Simulation summary

Within PET-MAD-S 1.6 (machine-learned potential), tetragonal BiAgPdBaSb (space group #129) ((1,1) superlattice) is found to have an atomic volume of 27 Å³/atom. Within DFT-LDA, trigonal AuAg<sub>2</sub> (space group #164) is found to have an atomic volume of 16 Å³/atom. cubic PbW<sub>3</sub> (space group #223) was studied in DFT (PBEsol), where its atomic volume equals 17 Å³/atom. orthorhombic GaInPSb (space group #17) was studied in DFT-LDA, where its atomic volume equals 26 Å³/atom. Within DFT (PBEsol), Zr2Fe3W (space group R-3m) is found to have an atomic volume of 15 Å³/atom. Within DFT (PBEsol), HfGe (space group Pnma) is found to have an atomic volume of 18 Å³/atom. trigonal Pt<sub>2</sub>Sc<sub>3</sub> (space group #164) was studied in PET-MAD-S 1.6 (machine-learned potential), where its atomic volume equals 20 Å³/atom. monoclinic Cd<sub>2</sub>C<sub>3</sub> (space group #12) was studied in LAK, where its atomic volume equals 16 Å³/atom. tetragonal Al<sub>4</sub>Au<sub>3</sub>SrBaAs (space group #115) ((2,2) superlattice) was studied in DFT (PBEsol), where its atomic volume equals 22 Å³/atom. Within r2SCAN meta-GGA, orthorhombic Au<sub>5</sub>Ti (space group #65) is found to have an atomic volume of 17 Å³/atom. Within vdW-DF3-opt1, 3R-niobium disulphide is found to have an atomic volume of 19 Å³/atom. Within PET-OMAD-S (machine-learned potential), trigonal SnAuAg<sub>2</sub> (space group #156) is found to have an atomic volume of 19 Å³/atom. Within r2SCAN+SOC, tetragonal CuIrZr<sub>4</sub> (space group #123) is found to have an atomic volume of 19 Å³/atom. Within DFT (PBEsol), TaNbFe (space group Fmmm) is found to have an atomic volume of 15 Å³/atom. Within DFT-LDA, hexagonal HgHf<sub>2</sub>N (space group #194) is found to have an atomic volume of 16 Å³/atom. Within r2SCAN meta-GGA, monoclinic Sc<sub>2</sub>SeSF<sub>2</sub> (space group #11) ((4,4) superlattice) is found to have an atomic volume of 14 Å³/atom. Within LAK, monoclinic AlInSc<sub>2</sub>N<sub>4</sub> (space group #6) is found to have an atomic volume of 14 Å³/atom. orthorhombic CrInFBrCl (space group #47) ((1,1) superlattice) was studied in r2SCAN meta-GGA, where its atomic volume equals 22 Å³/atom. Within SevenNet-0 (machine-learned potential), tetragonal FeVMnSi (space group #119) ((3,3) superlattice) is found to have an atomic volume of 11 Å³/atom. orthorhombic SnZrGe<sub>2</sub>O<sub>8</sub> (space group #65) ((1,1) superlattice) was studied in DFT (PBEsol), where its atomic volume equals 11 Å³/atom. tetragonal ordered Sn<sub>0.5</sub>Si<sub>0.5</sub>O<sub>2</sub> (space group #88) was studied in MACE-MPA-0+D3(BJ) (machine-learned potential), where its atomic volume equals 10 Å³/atom. trigonal HgZnMg<sub>4</sub>As<sub>4</sub> (space group #156) ((2,2) superlattice) was studied in r2SCAN meta-GGA, where its atomic volume equals 21 Å³/atom. Within DFT (PBEsol), hexagonal InAu<sub>3</sub>Cu<sub>3</sub>Ag (space group #187) ((3,3) superlattice) is found to have an atomic volume of 15 Å³/atom. monoclinic Sn<sub>2</sub>Au<sub>5</sub>Cu<sub>5</sub> (space group #3) ((1,1) superlattice) was studied in HSE06 hybrid DFT, where its atomic volume equals 16 Å³/atom. monoclinic BiKSTe (space group #11) was studied in MACE-MPA-0 (machine-learned potential), where its atomic volume equals 32 Å³/atom. orthorhombic ordered Sn<sub>0.5</sub>Ge<sub>0.5</sub>O<sub>2</sub> (space group #51) ((2,2) superlattice) was studied in MACE-MPA-0 (machine-learned potential), where its atomic volume equals 13 Å³/atom. Within DFT (PBEsol), orthorhombic Al<sub>2</sub>CuCo<sub>2</sub>Ti (space group #38) is found to have an atomic volume of 12 Å³/atom. fergusonite LuNbO4 (space group C2/c) was studied in HSE06 hybrid DFT, where its atomic volume equals 12 Å³/atom. Within r2SCAN meta-GGA, SrCaMgH6 (space group P3m1) (1 + 1 superlattice) is found to have an atomic volume of 11 Å³/atom. rhombohedral Ir<sub>3</sub>Cd<sub>3</sub>Nb<sub>2</sub> (space group #166) ((1,1) superlattice) was studied in optPBE-vdW, where its atomic volume equals 17 Å³/atom. Within LAK, monoclinic In<sub>4</sub>SbAs<sub>2</sub>P (space group #8) ((1,1) superlattice) is found to have an atomic volume of 31 Å³/atom. hexagonal CuNiSrGe (space group #186) was studied in PET-OMat-S (machine-learned potential), where its atomic volume equals 20 Å³/atom.